Simulation summary

BaTiV2O8 (#12) | r2SCAN shifted to the HSE06 gap | refractive index extrapolated to infinite wavelength 2.04 | electronic part of the relative permittivity (εel) 4.16 | refractive index at a wavelength of 589 nm 2.11 | long-wavelength birefringence 0.040 | refractive-index anisotropy at 589 nm 0.038 | Abbe's number 19
CsPb2CeCl8 (#10) | r2SCAN+U shifted to the HSE06 gap | refractive index extrapolated to infinite wavelength 1.73 | electronic part of the relative permittivity (εel) 2.99 | refractive index at a wavelength of 589 nm 1.76 | long-wavelength birefringence 0.066 | refractive-index anisotropy at 589 nm 0.071 | Abbe's number 37
CsC2AsH6Se2 (#15) | r2SCAN shifted to the HSE06 gap | refractive index extrapolated to infinite wavelength 1.84 | electronic part of the relative permittivity (εel) 3.39 | refractive index at a wavelength of 589 nm 1.90 | long-wavelength birefringence 0.247 | refractive-index anisotropy at 589 nm 0.299 | Abbe's number 18
C12H12CdI2N6 (P-1) | r2SCAN+rVV10 shifted to the HSE06 gap | refractive index extrapolated to infinite wavelength 1.98 | electronic part of the relative permittivity (εel) 3.91 | refractive index at a wavelength of 589 nm 2.12 | long-wavelength birefringence 0.549 | refractive-index anisotropy at 589 nm 0.766 | direct absorption onset at α = 1 μm⁻¹ 2.86 eV
CaO2 (#15) | r2SCAN shifted to the HSE06 gap | refractive index extrapolated to infinite wavelength 1.74 | electronic part of the relative permittivity (εel) 3.02 | refractive index at a wavelength of 589 nm 1.76 | long-wavelength birefringence 0.203 | refractive-index anisotropy at 589 nm 0.217 | Abbe's number 49; vs experiment: CaO2 (tetragonal, I4/mmm): refractive index = 1.895 (at 589 nm)
NaLaCdCl6 (#163) | r2SCAN+rVV10 shifted to the HSE06 gap | refractive index extrapolated to infinite wavelength 1.75 | electronic part of the relative permittivity (εel) 3.06 | refractive index at a wavelength of 589 nm 1.78 | long-wavelength birefringence 0.031 | refractive-index anisotropy at 589 nm 0.034 | Abbe's number 38
ErCu(TeO3)2Br (#14) | r2SCAN shifted to the HSE06 gap | refractive index extrapolated to infinite wavelength 1.98 | electronic part of the relative permittivity (εel) 3.94 | refractive index at a wavelength of 589 nm 2.04 | long-wavelength birefringence 0.171 | refractive-index anisotropy at 589 nm 0.195 | Abbe's number 26
NaLa4AuO8 (#65) | r2SCAN shifted to the HSE06 gap | refractive index extrapolated to infinite wavelength 2.05 | electronic part of the relative permittivity (εel) 4.21 | refractive index at a wavelength of 589 nm 2.10 | long-wavelength birefringence 0.125 | refractive-index anisotropy at 589 nm 0.139 | Abbe's number 34
TlFeO3 (#62) | r2SCAN+U shifted to the HSE06 gap | refractive index extrapolated to infinite wavelength 2.54 | electronic part of the relative permittivity (εel) 6.45 | refractive index at a wavelength of 589 nm 2.82 | long-wavelength birefringence 0.074 | refractive-index anisotropy at 589 nm 0.041 | direct absorption onset at α = 1 μm⁻¹ 2.27 eV
C14H28N12O10 (#2) | r2SCAN+rVV10 shifted to the HSE06 gap | refractive index extrapolated to infinite wavelength 1.69 | electronic part of the relative permittivity (εel) 2.86 | refractive index at a wavelength of 589 nm 1.72 | long-wavelength birefringence 0.334 | refractive-index anisotropy at 589 nm 0.360 | Abbe's number 38
ScSbO3 (#15) | r2SCAN shifted to the HSE06 gap | refractive index extrapolated to infinite wavelength 2.16 | electronic part of the relative permittivity (εel) 4.65 | refractive index at a wavelength of 589 nm 2.23 | long-wavelength birefringence 0.098 | refractive-index anisotropy at 589 nm 0.111 | Abbe's number 23
Rb2CrF6 (#225) | r2SCAN+U shifted to the HSE06 gap | refractive index extrapolated to infinite wavelength 1.51 | electronic part of the relative permittivity (εel) 2.27 | refractive index at a wavelength of 589 nm 1.52 | Abbe's number 43 | direct absorption onset at α = 1 μm⁻¹ 3.39 eV | calculated excess of the optical onset over the energy gap 0.04 eV
Na2TlSbCl6 (#146) | r2SCAN+rVV10 shifted to the HSE06 gap | refractive index extrapolated to infinite wavelength 1.93 | electronic part of the relative permittivity (εel) 3.72 | refractive index at a wavelength of 589 nm 2.00 | long-wavelength birefringence 0.016 | refractive-index anisotropy at 589 nm 0.019 | Abbe's number 17
ScTaO4 (#15) | r2SCAN shifted to the HSE06 gap | refractive index extrapolated to infinite wavelength 2.13 | electronic part of the relative permittivity (εel) 4.56 | refractive index at a wavelength of 589 nm 2.18 | long-wavelength birefringence 0.123 | refractive-index anisotropy at 589 nm 0.132 | Abbe's number 38
Cs2PbGeBr6 (#225) | r2SCAN+rVV10 shifted to the HSE06 gap | refractive index extrapolated to infinite wavelength 2.31 | electronic part of the relative permittivity (εel) 5.32 | refractive index at a wavelength of 589 nm 2.63 | direct absorption onset at α = 1 μm⁻¹ 1.53 eV | calculated excess of the optical onset over the energy gap 0.03 eV | direct absorption onset at α = 10 μm⁻¹ 2.43 eV
Li4NiPtO6 (#5) | r2SCAN+U shifted to the HSE06 gap | refractive index extrapolated to infinite wavelength 2.49 | electronic part of the relative permittivity (εel) 6.18 | refractive index at a wavelength of 589 nm 2.82 | long-wavelength birefringence 0.281 | refractive-index anisotropy at 589 nm 0.425 | direct absorption onset at α = 1 μm⁻¹ 2.46 eV
Mg14CoFeO16 (#47) | r2SCAN+U shifted to the HSE06 gap | refractive index extrapolated to infinite wavelength 1.75 | electronic part of the relative permittivity (εel) 3.07 | refractive index at a wavelength of 589 nm 1.77 | long-wavelength birefringence 0.016 | refractive-index anisotropy at 589 nm 0.019 | Abbe's number 51
C7H4FeN2O6 (Pna21) | r2SCAN+rVV10 shifted to the HSE06 gap | refractive index extrapolated to infinite wavelength 1.86 | electronic part of the relative permittivity (εel) 3.45 | refractive index at a wavelength of 589 nm 1.46 | long-wavelength birefringence 0.409 | refractive-index anisotropy at 589 nm 0.278 | direct absorption onset at α = 1 μm⁻¹ 1.82 eV
TlSbSe2 (#11) | r2SCAN+rVV10 shifted to the HSE06 gap | refractive index extrapolated to infinite wavelength 3.96 | electronic part of the relative permittivity (εel) 15.6 | refractive index at a wavelength of 589 nm 5.05 | long-wavelength birefringence 0.781 | refractive-index anisotropy at 589 nm 1.431 | direct absorption onset at α = 1 μm⁻¹ 1.06 eV
CsHgNiF6 (Imma) | r2SCAN+U shifted to the HSE06 gap | refractive index extrapolated to infinite wavelength 1.65 | electronic part of the relative permittivity (εel) 2.72 | refractive index at a wavelength of 589 nm 1.68 | long-wavelength birefringence 0.101 | refractive-index anisotropy at 589 nm 0.115 | Abbe's number 28
RaP3 (#12) | r2SCAN+rVV10 shifted to the HSE06 gap | refractive index extrapolated to infinite wavelength 2.92 | electronic part of the relative permittivity (εel) 8.51 | refractive index at a wavelength of 589 nm 3.51 | long-wavelength birefringence 0.225 | refractive-index anisotropy at 589 nm 0.468 | direct absorption onset at α = 1 μm⁻¹ 1.89 eV
PbCdIn2Cl6 (P4mm) | r2SCAN+rVV10 shifted to the HSE06 gap | refractive index extrapolated to infinite wavelength 1.99 | electronic part of the relative permittivity (εel) 3.96 | refractive index at a wavelength of 589 nm 2.07 | long-wavelength birefringence 0.010 | refractive-index anisotropy at 589 nm 0.020 | Abbe's number 18
CeCm(PO4)2 (I-4m2) | r2SCAN+U shifted to the HSE06 gap | refractive index extrapolated to infinite wavelength 1.72 | electronic part of the relative permittivity (εel) 2.97 | refractive index at a wavelength of 589 nm 1.74 | long-wavelength birefringence 0.066 | refractive-index anisotropy at 589 nm 0.068 | Abbe's number 78
C14H14CuN8O12 (#2) | r2SCAN+rVV10 shifted to the HSE06 gap | refractive index extrapolated to infinite wavelength 1.80 | electronic part of the relative permittivity (εel) 3.23 | refractive index at a wavelength of 589 nm 1.85 | long-wavelength birefringence 0.481 | refractive-index anisotropy at 589 nm 0.551 | Abbe's number 20
C13H13F2NO5 (#2) | r2SCAN+rVV10 shifted to the HSE06 gap | refractive index extrapolated to infinite wavelength 1.74 | electronic part of the relative permittivity (εel) 3.04 | refractive index at a wavelength of 589 nm 1.82 | long-wavelength birefringence 0.378 | refractive-index anisotropy at 589 nm 0.512 | Abbe's number 11
PbO2 (#87) | r2SCAN shifted to the HSE06 gap | refractive index extrapolated to infinite wavelength 2.18 | electronic part of the relative permittivity (εel) 4.75 | refractive index at a wavelength of 589 nm 2.52 | long-wavelength birefringence 0.084 | refractive-index anisotropy at 589 nm 0.110 | direct absorption onset at α = 1 μm⁻¹ 1.97 eV; vs experiment: PbO2 (plattnerite, P42/mnm): refractive index = 2.3 (at 671 nm, nearly opaque, no birefringence seen), size of the birefringence = 0.005 (at 589 nm); PbO2 (rutile type, P42/mnm): electronic permittivity = 6.76 (from n squared)
BaYAgSe2S (#63) | r2SCAN+rVV10 shifted to the HSE06 gap | refractive index extrapolated to infinite wavelength 2.52 | electronic part of the relative permittivity (εel) 6.33 | refractive index at a wavelength of 589 nm 2.69 | long-wavelength birefringence 0.048 | refractive-index anisotropy at 589 nm 0.065 | direct absorption onset at α = 1 μm⁻¹ 2.71 eV
Mn2V3W(PO4)6 (#1) | r2SCAN+U shifted to the HSE06 gap | refractive index extrapolated to infinite wavelength 1.81 | electronic part of the relative permittivity (εel) 3.26 | refractive index at a wavelength of 589 nm 1.91 | long-wavelength birefringence 0.055 | refractive-index anisotropy at 589 nm 0.022 | direct absorption onset at α = 1 μm⁻¹ 2.17 eV
K3SiS3 (#12) | r2SCAN+rVV10 shifted to the HSE06 gap | refractive index extrapolated to infinite wavelength 1.93 | electronic part of the relative permittivity (εel) 3.71 | refractive index at a wavelength of 589 nm 1.99 | long-wavelength birefringence 0.056 | refractive-index anisotropy at 589 nm 0.061 | Abbe's number 21
Ca4SbNSe (#63) | r2SCAN+rVV10 shifted to the HSE06 gap | refractive index extrapolated to infinite wavelength 2.56 | electronic part of the relative permittivity (εel) 6.53 | refractive index at a wavelength of 589 nm 2.88 | long-wavelength birefringence 0.057 | refractive-index anisotropy at 589 nm 0.146 | direct absorption onset at α = 1 μm⁻¹ 1.96 eV
Sr5InS6 (#12) | r2SCAN+rVV10 shifted to the HSE06 gap | refractive index extrapolated to infinite wavelength 2.49 | electronic part of the relative permittivity (εel) 6.22 | refractive index at a wavelength of 589 nm 2.43 | long-wavelength birefringence 0.256 | refractive-index anisotropy at 589 nm 0.068 | direct absorption onset at α = 1 μm⁻¹ 0.82 eV
CaMg2Al6O12 (#174) | r2SCAN shifted to the HSE06 gap | refractive index extrapolated to infinite wavelength 1.73 | electronic part of the relative permittivity (εel) 2.99 | refractive index at a wavelength of 589 nm 1.74 | long-wavelength birefringence 0.012 | refractive-index anisotropy at 589 nm 0.014 | Abbe's number 78